Simulation summary

| crystal | symmetry | system | theory | remark | defect formation energy [eV] |
|---|---|---|---|---|---|
| monoclinic NbO₈TaY₂ | No. 5 | neutral vacant yttrium site (site 1 of 2), 24-atom supercell, elemental reference states | PBEsol | - | 14.85 |
| tetragonal Al₂CoNi | No. 123 | neutral vacant aluminum site, 32-atom supercell, elemental reference states | MACE-MPA-0 (machine-learned potential) | - | 2.75 |
| Sc3AlN4 | Pm-3m | neutral N vacancy (next to 6 Sc), 32-atom cell, from the pure elements | optB88-vdW | doubtful: it includes the strain energy of another functional's geometry | 4.86 |
| monoclinic Al₆As₇Ga | No. 8 | neutral vacant arsenic site (site 3 of 7), 42-atom supercell, elemental reference states | r2SCAN | doubtful: it includes the strain energy of another functional's geometry | 4.03 |
| rhombohedral Pb₄S₂SeTe | No. 160 | neutral antisite tellurium on the sulfur sublattice (site 2 of 2), 32-atom supercell, elemental reference states | optB88-vdW | doubtful: it includes the strain energy of another functional's geometry | 1.00 |
| SnPtS2Se2 | P3m1 | neutral Sn-on-Pt antisite, 24-atom cell, from the pure elements | PW91 | doubtful: it includes the strain energy of another functional's geometry | -0.15 |
| Mo2CB | R-3m | neutral B vacancy, 28-atom cell, from the pure elements | r2SCAN | doubtful: it includes the strain energy of another functional's geometry | -0.40 |
| rhombohedral CNTi₂ | No. 166 | neutral vacant titanium site (next to 6 C), 32-atom supercell, elemental reference states | r2SCAN | - | 7.68 |
| Sc2InN3 | I4/mmm | neutral O interstitial, 30-atom cell, from the pure elements | PBE | - | 0.78 |
| CsCl-type IrGa | Pm-3m | neutral C interstitial, 32-atom cell, Ir-rich | PBEsol | doubtful | 4.51 |
| GeSi3C3Sn | R3m | neutral Si vacancy (site 3 of 3), 32-atom cell, from the pure elements | PBE | doubtful: it includes the strain energy of another functional's geometry | -1.34 |
| orthorhombic C₅GeSi₆ | No. 25 | neutral antisite carbon on the silicon sublattice (site 2 of 4), 48-atom supercell, elemental reference states | PET-MAD-S 1.6 (machine-learned potential) | - | 2.72 |
| orthorhombic Ge₄Si₃Sn | No. 25 | neutral vacant silicon site (site 2 of 2), 32-atom supercell, elemental reference states | optB88-vdW | - | 2.09 |
| trigonal S₂SeSn₂Te | No. 156 | neutral vacant tin site (next to 3 S and 3 Te), 24-atom supercell, elemental reference states | PBE+D3(BJ) | - | 2.06 |
| cubic BaSnO3 | Pm-3m | neutral Sn vacancy, 40-atom cell, from the pure elements | PBEsol | - | 10.61 |
| CaMgGe2Si2 | R3m | neutral C interstitial, 24-atom cell, from the pure elements | PBEsol | - | 1.89 |
| rutile-type silicon(IV) oxide | - | neutral oxygen self-interstitial, (001) biaxial strain ε = -3.6%, 24-atom cell, Si-rich limit | PBE | - | 9.96 |
| tetragonal CoNi₃Si₈ | No. 123 | neutral vacant cobalt site, 48-atom supercell, elemental reference states | PET-OMat-S (machine-learned potential) | - | 3.03 |
| ZnCdSe2 | R3m | neutral Zn vacancy, 28-atom cell, from the pure elements | PET-OMat-S (machine-learned potential) | - | 3.20 |
| rhombohedral Al₂AsP | No. 160 | neutral vacant aluminum site (next to 3 As and 1 P), 28-atom supercell, elemental reference states | PBEsol | - | 4.19 |
| monoclinic BiSbSeTe₂ | No. 8 | neutral vacant tellurium site (site 2 of 4), 30-atom supercell, elemental reference states | PBE+D3(BJ) | - | 1.70 |
| Zr3Se4Te2 | P3m1 | neutral Se vacancy (site 3 of 4), 36-atom cell, from the pure elements | r2SCAN | doubtful: it includes the strain energy of another functional's geometry | 3.89 |
| hexagonal dimolybdenum nitride | No. 194 | neutral molybdenum self-interstitial, in the molybdenum-rich limit, using a cell of 24 atoms | MACE-MPA-0 (machine-learned potential) | - | 9.44 |
| ε-InSe | P-6m2 | neutral In interstitial, under +2% of biaxial strain in the (0001) plane, 32-atom cell, Se-rich | MACE-MPA-0+D3(BJ) (machine-learned potential) | - | 1.51 |